Calculated properties

| compound | space group | system | functional | remark | result |
|---|---|---|---|---|---|
| Mg9AlPd4Cu2 | P1 | near configuration | HSE06 hybrid DFT | doubtful: it includes the strain energy of another functional's geometry | interaction energy of the pair (negative for attraction) 0.055 eV |
| In2B2PAs3 | Cm | (010) slab, t_film = 9.3 Å | HSE06 hybrid DFT | - | electron affinity 3.78 eV |
| KCuTe | P63/mmc | - | HSE12s | - | calculated smallest direct gap 1.731 eV |
| Pd2CuAgBr12 | C2/m | - | vdW-DF2 | doubtful: it includes the strain energy of another functional's geometry | energy of mixing from PdCuBr6 and PdAgBr6 in the C2/m structure 1.097 meV/atom |
| Nb3Mo2Ru | - | (010)-cut slab, approx. thickness: 14 Å, orientation: {110} (parent cubic basis), substitution: Ag for outermost Ru | r2SCAN meta-GGA | - | density of states within about 0.2 eV of the Fermi level 0.628 states/eV per atom |
| Zn3SeTe2 | Pmm2 | Bi_Te defect (site 2 of 3), 1 out of 8 | r2SCAN meta-GGA | - | calculated widest gap near the Fermi level 0.584 eV; calculated gap between filled and empty levels 0.000 eV |
| CaFe4Al8 | I4/mmm | neutral V_Fe defect, 26 atoms per supercell | DFT (PBEsol) | doubtful: it relaxed to a cell whose proportions differ from the given one's by over 8% | density of states within about 0.4 eV of the Fermi level 0.624 states/eV per atom; spin polarisation near the Fermi level -22.84 %; net spin moment of the cell 8.381 μB; largest spin moment on one atom 1.631 μB |
| Sc3Ru2Cu | P4/mmm | (110) slab, t_film = 4.5 Å | r2SCAN meta-GGA | - | calculated band gap 0.00 eV |
| AuAsTe | Pnma | (010) slab, t_film = 9.0 Å | r2SCAN meta-GGA | doubtful: it includes the strain energy of another functional's geometry | surface energy 0.18 J/m² |
| fcc iridium | - | Y_Ir defect, 1 out of 27 | HSE06 hybrid DFT | doubtful: it includes the strain energy of another functional's geometry | substitution energy -0.16 eV |
| Mo4SSe2Te5 | Cm | N_Se defect (site 2 of 2), 1 out of 4 | TASK | doubtful | net spin moment of the cell 0.129 μB; largest spin moment on one atom 0.050 μB |
| Sr3Sc2Cu2O5Se2 | I4/mmm | neutral V_Cu defect, relative to the pure elements, supercell of 28 atoms | r2SCAN+D3(BJ)-ATM | - | formation energy 0.21 eV |
| Sc3BiTe2 | I4/mmm | (110) slab, t_film = 8.8 Å | HSE06 hybrid DFT | doubtful: it includes the strain energy of another functional's geometry | surface energy 0.37 J/m² |
| In4GeS3 | Pmmn | (001) surface, 8.5 Å film | r2SCAN meta-GGA | - | surface energy 0.33 J/m² |
| rhombohedral Ba2BiTaO6 | - | Te_Bi defect, 1 out of 4 | HSE06 hybrid DFT | - | calculated gap between filled and empty levels 1.726 eV; net spin moment of the cell 1 μB; largest spin moment on one atom 0.133 μB |
| barium thiosilicate | P21/m | Al_Si defect, 1 out of 4 | DFT-LDA | doubtful: it includes the strain energy of another functional's geometry | substitution energy 0.57 eV |
| Cu3AsS4 | P-43m | vanadium substitutional on Cu, 1 out of 12 | DFT (PBEsol) | - | density of states within about 0.4 eV of the Fermi level 0.337 states/eV per atom |
| Ba2CuWO6 | I4/mmm | neutral V_Ba defect, 30 atoms per supercell | r2SCAN+D3(BJ)-ATM | doubtful: the moment doesn't fit the electron count, so bands are partly filled on this k-mesh | net spin moment of the cell 4.625 μB; largest spin moment on one atom 0.928 μB |
| VPd2 | - | (100) film, about 12 Å thick | DFT (PBEsol) | - | density of states within about 0.2 eV of the Fermi level 0.954 states/eV per atom |
| Mg2TiIn3S8 | R-3m | Al_Mg defect, 1 out of 4 | MACE-MPA-0 (machine-learned potential) | - | substitution energy 1.22 eV |
| Gd2Sn2O7 | Fd-3m | Se substituting for O (next to 4 Gd), 1 in 28 | DFT (PBEsol) | - | lattice constant a 10.62 Å; mean distance from the doped site to its 4 nearest neighbours 2.593 Å; change in volume per atom 4.726 % |
| V7Pt | I4/mmm | - | DFT (PBEsol) | - | lowest optical phonon at the zone centre (negative if imaginary) 143.0 cm⁻¹ |
| Rh4NiIn5 | P4/mmm | (110) slab, t_film = 4.4 Å | HSEsol | doubtful: it includes the strain energy of another functional's geometry | surface energy 1.54 J/m² |
| Ni4AuGa3 | P4/mmm | neutral Ga vacancy (site 3 of 3), 32-atom cell | HSE06 hybrid DFT | - | density of states within about 0.4 eV of the Fermi level 0.358 states/eV per atom |
| lithium aluminum disulfide | R3m | - | SevenNet-l3i5 (machine-learned potential) | - | shear modulus (Hill average) 17.67 GPa; Young's modulus (Hill average) 48.25 GPa; elastic constant C11 124.6 GPa; elastic constant C12 50.52 GPa; elastic constant C13 17.81 GPa; elastic constant C33 119.8 GPa |
| Al3As2Sb | Pmn21 | (010) slab, t_film = 12.4 Å | rVV10 | - | electron affinity 4.32 eV |
| HfSi2C3 | Imm2 | (100) slab, t_film = 8.0 Å | r2SCAN+D3(BJ) | - | electron affinity 3.44 eV |
| Al4TeS3 | Pm-3m | - | DFT (PBEsol) | doubtful: the cell and its end members may not have kept one structure | energy of mixing from AlTe and AlS in the Fm-3m structure 94.79 meV/atom |
| NiAgCu2 | R3m | (11-20) surface, 5.3 Å film | HISS | doubtful: it includes the strain energy of another functional's geometry | surface energy 0.99 J/m² |
| TiTe | Pnma | P substituting for Te, 1 in 16 | SevenNet-0 (machine-learned potential) | - | substitution energy -0.84 eV |
| Sc3AlN2 | P63/mmc | As_N defect, 1 out of 16 | DFT (PBEsol) | - | substitution energy 4.25 eV |
| V3CoNi2Si3 | P3m1 | (11-20) slab, t_film = 5.6 Å | DFT (PBEsol) | - | density of states within about 0.2 eV of the Fermi level 0.972 states/eV per atom |